First-principles data

GGA-PBEsol gives La2NiCuGe2 [P-6m2] (+2% biaxial strain in the (0001) plane) a V/N of 21 Å³ per atom. MS-B86bl gives Ga3As2Se [P-3m1] a ΔE_f of -0.1 eV/atom. GGA-PBEsol gives BaSrAg2O8 [P1] (on the lattice of BaSrCu2O8) a calculated band-gap energy of 0.7 eV. HSE gives Sc2FeAlC [P4/mmm] (at 12 GPa) a calculated band-gap energy of 0.0 eV.